Computed values

gaseous ZnCl2(NCMe), name: (acetonitrile)dichlorozinc / binary-encounter-Bethe (BEB) theory on Hartree-Fock orbitals with an ωB97M-V threshold (remark: not checked against measurements) / total cross section for ionization by electron impact at 100 eV 14.6 Å² / total cross section for ionization by electron impact at 200 eV 11.8 Å² / total cross section for ionization by electron impact at 500 eV 7.21 Å² / total cross section for ionization by electron impact at 1000 eV 4.48 Å²
amorphous SiO<sub>2</sub> surface bearing 4.1 OH groups per nm², inhibitor layer of CF3C2H4SH (bound by CF3C2H4SH + OH* → C3H4SF3* + H2O), slab cell with a surface area of 1.45 nm² / rev-vdW-DF2//r2SCAN+rVV10 (remark: r2SCAN+rVV10 missed its lab check on layers' densities and losses; one patch of a glass that a learned potential made; the full layer is unfavourable at 200 °C and 100 Pa; the slab has a lower form; this layer may not form) / stepwise reaction energy per added molecule for a coverage increase from 2.8 to 3.4 molecules/nm² 0.60 eV / stepwise reaction energy per added molecule for a coverage increase from 3.4 to 4.1 molecules/nm² 1.00 eV
gas-phase formation of Hf(CH<sub>3</sub>O)I<sub>3</sub> and HI from HfI<sub>4</sub> and CH<sub>3</sub>OH by protonolysis / transition-state theory with Eckart tunneling on ωB97M-V//ωB97X-D3(BJ) (remark: this method missed its lab check on rates) / common logarithm of the limiting high-pressure reaction probability per collision at 100 °C -4.8 / common logarithm of the limiting high-pressure reaction probability per collision at 200 °C -4.7 / common logarithm of the limiting high-pressure reaction probability per collision at 300 °C -4.7 / common logarithm of the limiting high-pressure reaction probability per collision at 400 °C -4.6
clean Ru(0001) surface, Si atom (in C4H11OSi; bonded to O and 2 C, and to 2 Ru of the surface) of reacted SiMe3(OEt) (split into C4H11OSi (on Ru) and CH3 (on Ru)), coverage 0.99 × 10¹⁴ cm⁻² / r2SCAN on r2SCAN+rVV10 geometries (remark: other products may be lower) / ground-state Bader charge of Si 2.27 e / QTAIM charge of Si in the presence of the core hole, including the hole's charge 1.53 e / Bader electrons gained by the adsorbate upon core-hole creation (overestimates the charge transfer) 1.04
MoOBr* → MoO* + Br* on the Mo/N-terminated β-Mo<sub>2</sub>N(001) surface / harmonic transition-state theory on RPBE//rev-vdW-DF2 (remark: the saddle has no imaginary mode on a rigid slab) / log10 of the forward rate constant in s⁻¹ at 200 °C 3.9 / log10 of the forward rate constant in s⁻¹ at 300 °C 5.5 / log10 of the forward rate constant in s⁻¹ at 400 °C 6.6 / log₁₀(k_−1/s⁻¹), reverse step, per site with θ = 1 for each reacting adsorbate, T = 300 °C 12.2
Si(CH3)3(N(C(CH3)(NCH3))(CH3)) adsorbed on Cu(111) / rev-vdW-DF2 / ΔE<sub>ZPE</sub> upon adsorption 0.02 eV / adsorbate net charge from Bader charge analysis 0.02 e / ΔWF on adsorption, 1.41 nm² per adsorbate -1.22 eV / top harmonic vibrational frequency of the adsorbed species 3081 cm^-1
hydroxylated monoclinic HfO2(-111), with 2.3 terminal OH and 2.3 bridging OH per nm², Al atom (bonded to O and 2 C, and to 2 O of the surface) of intact adsorbed AlMe2(OiPr), coverage 0.76 per nm² / r2SCAN on r2SCAN+rVV10 geometries / ground-state Bader charge of Al 2.42 e / QTAIM charge of Al in the presence of the core hole, including the hole's charge 2.64 e / Bader electrons gained by the adsorbate upon core-hole creation (overestimates the charge transfer) 0.27
the reaction Al(CH3CH(CH2)CH3)(Cp)* → Al(CH3CH(CH2)CH3)* + (Cp)* on Al/Co-terminated CoAl(110) / optB88-vdW//rev-vdW-DF2 (remark: the same calculation in rev-vdW-DF2 missed its lab check; the program warned about an electronic state) / activation energy from the adsorbed reactant 0.35 eV
Sc-N bond-breaking step in wet etching of ScN (modeled by the Sc(OH)<sub>2</sub>(H<sub>2</sub>O)-NHSc(OH)<sub>2</sub>(H<sub>2</sub>O) cluster) by liquid water, pure-water hydrolysis, 3 explicit water molecules added / ωB97M-V/C-PCM//B3LYP-D4 (remark: this method missed its lab check; the metal has fewer neighbors than in many solids, so may react far more easily than its film; the metal may hold too few waters; ωB97M-V's barriers on metals are below measured ones; forms with a further bridge, which can be much lower, were left out) / largest free energy barrier at 25 °C measured from the reactants or any preceding minimum 59.1 kJ mol⁻¹ / log10 of the reaction rate per bond in 1/s from the Eyring equation for pure water at 25 °C 2.4
hexagonal Co<sub>3</sub>Si in P6<sub>3</sub>/mmc, no. 194 / r2SCAN+rVV10//rev-vdW-DF2 / E<sub>form</sub> -0.17 eV atom⁻¹
the reaction Al(C2H5)2I* → Al(C2H5)2* + I* on Al/Sc-terminated Al3Sc(111) / r2SCAN+rVV10//rev-vdW-DF2 (remark: this method puts whole depositions too far uphill; an adsorbate has partly split) / reaction energy relative to isolated adsorbed species, without coadsorbate interactions -0.08 eV
Mg-doped, O-deficient tetragonal ZrO<sub>2</sub> (P42/nmc) with Mg on 6.25% of cation sites and compensating vacancies on 3.12% of O sites, in-plane lattice fixed to the polar phase's (111) plane at -2% biaxial strain, most stable orientation of this phase, one Zr<sub>30</sub>Mg<sub>2</sub>O<sub>62</sub> special quasirandom structure / r2SCAN+rVV10 / average Born effective charge of Mg 2.27 e / average Born effective charge of Zr 5.36 e / average Born effective charge of O -2.67 e
polar Pca2₁ orthorhombic Hf<sub>0.5</sub>Zr<sub>0.5</sub>O<sub>2</sub>, single-domain (111) epitaxial film at -1% in-plane biaxial strain, single Hf<sub>16</sub>Zr<sub>16</sub>O<sub>64</sub> SQS, 1 ∥ long axis, 3 ∥ polarization defined relative to the fluorite phase / DFT-LDA (remark: not checked against measurements) / elastic constant C<sub>11</sub> 441 GPa / elastic constant C<sub>22</sub> 415 GPa / elastic constant C<sub>33</sub> 388 GPa / elastic constant C<sub>23</sub> 142 GPa / elastic constant C<sub>13</sub> 144 GPa / elastic constant C<sub>12</sub> 186 GPa
zinc monoxide, Cu<sub>Zn</sub>-F<sub>O</sub> complex, charge 0, atom: Zn with 3 O at 1.93 to 1.94 Å and 1 F at 2.08 Å, 2.1 Å from the defect / r2SCAN ΔSCF (remark: such values missed their lab check, which had only other elements) / binding-energy shift of the Zn 2p photoemission peak from its position in the defect-free material 0.48 eV / initial-state contribution to the Zn 2p core-level shift relative to the perfect crystal 0.40 eV / core-hole screening component of the zinc 2p XPS chemical shift vs. the defect-free crystal 0.08 eV
gaseous [Mo(OEt)4]2 / PBE0-D3(BJ) (remark: a ground state's spin is unsure) / shortest center-to-ligand Mo-O distance 1.885 Å / longest molybdenum-oxygen distance from centre to ligand 2.211 Å / IAO net atomic charge on the central molybdenum atom 1.56 e / Bader partial charge on the Mo centre 2.27 e / central atom–central atom distance 3.313 Å
a-InGaZnO<sub>4</sub> obtained at a quenching rate of 3 K ps⁻¹, O atom (neighbours Zn at 2.03 Å (which has 5 O), In at 2.11 Å (5 O), In at 2.19 Å (6 O), Zn at 2.21 Å (5 O)), pristine, quenched model 5 / r2SCAN meta-GGA (remark: not checked against measurements; a learned potential made the glass) / initial-state O 1s core-level shift (CLS) from the mean O binding energy in the defect-free film -0.47 eV
(2×1) Si(100) with H on every dimer atom, one each, etch step (*Si)2(*SiH)SiH + H2O(g) → (*Si)2SiH(OH) + *SiH2 (H2O breaking the Si-Si dimer bond), A = 1.18 nm² per surface cell / r2SCAN+rVV10 / r(Si-O) at the TS, bond formed 1.92 Å / r(Si-H) at the TS, bond formed 2.28 Å / interatomic O-H distance in the activated complex (bond cleaved by the reaction) 1.00 Å / Si–Si distance at the saddle point, bond broken by the reaction 3.05 Å / lower bound on ν‡, the imaginary frequency at the saddle point 234 cm^-1
single Co atom on freestanding monolayer h-BN with a divacancy / RPBE on r2SCAN+rVV10 geometries (remark: the same calculation in r2SCAN+rVV10 missed its lab check) / depth of the deepest binding site below the free-atom energy (positive if bound) 6.53 eV / saddle-point energy for passing through, measured from the free-atom limit -6.28 eV / ΔE at the most stable site, relative to an adatom on the defect-free sheet -6.53 eV / energy relative to an adatom on the pristine sheet at the transition state for passing through -6.27 eV
gas-phase reaction cyclo[CH2CH2CH2CH2CH2] → cyclo[CH2CH2CH2CHCH] + H2 / PBE0-D3(BJ) / imaginary frequency of the transition state (magnitude) 1841 cm^-1 / shortest C-H distance in the transition state (breaking bond) 1.546 Å / longest C-H distance in the transition state (breaking bond) 1.567 Å / d<sub>TS</sub>(H–H) of the forming bond 1.003 Å
A-type lanthanum sesquioxide, H diffusing interstitially, path: the lowest for long-range travel within one plane, charge +1 / r2SCAN meta-GGA (remark: a rival form or path lies close; not checked against measurements) / ΔV<sub>m</sub> (> 0 if the migration barrier rises under compression) -0.8 Å³ / dE_m/dε for in-plane biaxial strain, (001) plane (ε > 0 in tension) 127 meV/% / minimum strain derivative of the migration barrier over orientations, uniaxial stress along [100] (tensile strain positive) 15 meV/% / highest change in migration barrier per unit tensile strain over all orientations, uniaxial stress along [100] 43 meV/%
interstitial O near the interface of amorphous SiO2 on amorphous InGaZnO4, 1.1 Å into the amorphous InGaZnO4 from interface 2, bonded to 3 In at charge +2, bonded to 1 Ga + 2 Zn at charge -2 / TASK (remark: one site in one model; a metastable level in HSE06; the glass itself may hold the carrier; not converged with the cell's size; the same calculation in HSE06 missed its lab check) / defect level (-1/-2) above E<sub>V</sub> of a-InGaZnO<sub>4</sub> 0.79 eV
selenium vacancy in free-standing single-layer 1T-ZrSe<sub>2</sub> / rev-vdW-DF2 (remark: a shallow level, mostly set by the cell's size; depends on the cell's size; such values missed their lab check) / (2+/+) defect level above the top of the valence band 0.06 eV / (2+/+) defect level below the bottom of the conduction band 0.40 eV / (+2/+1) charge transition level relative to the vacuum level -5.70 eV / (+/0) defect level above the top of the valence band 0.31 eV / donor ionization energy (+/0) 0.15 eV / (+1/0) charge transition level relative to the vacuum level -5.45 eV
magnesium monoxide, Ar<sub>i</sub>, atoms exchanged with reservoirs of the pure elements / HSE06 hybrid DFT (remark: a lower state may be missing; not checked against measurements) / formation energy (E<sub>F</sub> = E<sub>g</sub>/2) 12.55 eV / most stable charge state with the Fermi level at midgap 0.00 e / E<sub>form</sub> at the VBM (q = 0) 12.55 eV
gaseous PMe(iPr), name: isopropyl(methyl)phosphorus / ωB97M-V//ωB97X-D3(BJ) (remark: not checked against measurements) / first adiabatic ionization energy 7.22 eV
reaction Ti(Cp)* → Ti(cyclo[CCHCHCHCH])* + H* on Al-terminated Al3Ti(110) / RPBE//rev-vdW-DF2 / activation energy from the adsorbed reactant 1.90 eV
gaseous AsCl2Br⁺, doublet, cation of: bromodichloroarsine / ωB97X-D3(BJ) / zero point energy (ZPE) 0.108 eV
4H-SiC (P63mc) with N on 1.56% of the Si sites (7.6×10²⁰ cm⁻³), periodic array of neutral dopants, site beside 4 C (quasi-cubic), at the undoped r2SCAN lattice, site symmetry m, no spin-orbit coupling / TASK on r2SCAN geometries (remark: not checked against measurements; another form is close in energy, and other methods may prefer it) / ΔE on doping, lowest split VBM level (minority spin) -0.236 eV / VBM spectral weight in the lowest of its split levels (minority spin) 20 % / shift due to doping of the second-lowest minority-spin level arising from the splitting of the valence band maximum (VBM) 0.014 eV / spectral weight of the next-to-lowest minority-spin level formed by the splitting of the top of the valence band 48 % / shift on doping of the third-lowest level into which the valence band edge splits (minority spin) 0.503 eV / spectral weight of the third-lowest level into which the valence band edge splits (minority spin) 22 %
the gas-phase dissociation GeMe2I → GeMeI + CH3 / CCSD(T)//ωB97X-D3(BJ) (remark: not checked against measurements) / BDE at 0 K 1.74 eV
restructured clean β-Ga<sub>2</sub>O<sub>3</sub>(010) after O-to-Br exchange of 2.9 O nm⁻² at 2 Br per O removed, reaction O(surface) + 2 HBr(g) → 2 Br(surface) + H2O(g), A = 1.37 nm² per surface cell / r2SCAN+rVV10 (remark: not checked against measurements; a rebuilt layer, which a real surface needn't reach) / mean reaction energy between zero coverage and this coverage -2.68 eV / incremental reaction energy, averaged from 0.7 per nm² up to this coverage -2.44 eV
gaseous ZnMeF⁺, doublet, cation of: fluoro(methyl)zinc / ωB97X-D3(BJ) / internuclear separation R(Zn–C) 2.169 Å / internuclear separation R(Zn–F) 1.721 Å / C–Zn–F valence angle 179 °
CH<sub>2</sub>CO(ads) → CH<sub>2</sub>(ads) + CO(ads) on RhSi(011) with Si termination, MnP structure type, axes b < a < c / r2SCAN+rVV10//rev-vdW-DF2 (remark: not checked against measurements) / reaction energy relative to isolated adsorbed species, without coadsorbate interactions 0.35 eV
amorphous oxide of In and Zn in the atomic ratio 1:1, O atom (bonded to 3 In and 1 Zn; 3.74 Å from the defect) at an O vacancy holding one H (charge +1; as H on metal; the missing O was bonded to 1 In and 3 Zn; nearest metals Zn at 1.9 Å, In at 1.9 Å, Zn at 2.1 Å, Zn at 2.6 Å and Zn at 3.3 Å) / HSE06 on r2SCAN geometries (remark: such values missed their lab check; a learned potential made the glass) / C_Q (e²qQ/h) of ¹⁷O -3.14 MHz